- Cr3Ge (space group #223): AM05 volume 11.5 Å³/atom